Calculated properties

NaInTe₂ in No. 122, temperature: 300, bands: hse06, carriers: electrons, doping: 19
functional: strained cells' levels (r2SCAN, without spin-orbit coupling)
CBM deformation potential E_def: 2.7 eV

Ti₄VC₅ in No. 87
functional: DFT-PBEsol
bulk modulus: 281 GPa

CdZn₂S₃ in No. 9
functional: DFT (r2SCAN)
volume per atom: 21.3 Å³/atom

Ir₃SbTe₂ in No. 164
functional: r2SCAN+D4
bulk modulus: 144 GPa

ordered SnTe₀.₅Se₀.₅ in No. 14
functional: r2SCAN+rVV10
shear modulus: 17 GPa
modulus of elasticity in tension: 42 GPa

Be₂GeSiN₄ in No. 115, temperature: 300
functional: hybrid DFT (HSE06)
phonon thermal conductivity in the direction of highest conductivity at room temperature from HSE06 Boltzmann transport calculations: 188.55 W/mK
κ_L,avg (300 K, isotopically pure, BTE, HSE06): 180.44 W/mK
relative weight of the four-phonon channel in the scattering of phonons that carry heat, from HSE06-based Boltzmann transport at room temperature: 2.0 %
mean free path above which phonons carry half of the heat at room temperature (Boltzmann transport, HSE06): 107.0 nm
κ_L along a at room temperature (HSE06, BTE): 188.55 W/mK
phononic thermal conductivity κ_ph parallel to the crystallographic b axis at room temperature from the BTE at the HSE06 level: 188.55 W/mK

Gd₂CuTiO₆ in No. 11
functional: HSE06, on the structure from r2SCAN+U, of the electrons alone, at long wavelengths
optical index n: 2.202
birefringence: 0.074

CuAgAsP₃ in No. 14
functional: r2SCAN+rVV10
shear modulus: 42 GPa
modulus of elasticity in tension: 108 GPa

GaAlO₃ in No. 33
functional: DFT (r2SCAN)
ε_inf: 3.42
lowest Γ-point optical vibrational wavenumber: 89 cm⁻¹
frequency of the highest optical mode at the Γ point (LO–TO splitting included): 855 cm⁻¹
mean polar phonon frequency: 275 cm⁻¹

NH4GaSiO4 in Pna21
functional: r2SCAN, averaged at 300 K, over all directions
⟨m_h*⟩: 20.68 m_e

LiNbB₄ in No. 191
functional: DFT (r2SCAN)
shear modulus: 121 GPa
modulus of elasticity in tension: 287 GPa

delafossite AgRhO₂
functional: DFT-PBEsol
ΔE_f: -0.58 eV/atom

zincblende AgI, element: Ag
functional: r2SCAN+rVV10
lowest phonon frequency among zone-center optical and cell-doubling modes (dispersion-corrected r2SCAN): 13 cm⁻¹

ZrSn₇O₁₆ in No. 10, temperature: 300
functional: DFT (r2SCAN)
κ_L along c at room temperature (r2SCAN-BTE): 27.11 W/mK

CdSc2O4 in Cmcm
functional: DFT (r2SCAN)
ΔE_f: -3.06 eV/atom

BiSbO₂S in No. 36
functional: DFT (r2SCAN)
volume per atom: 17.4 Å³/atom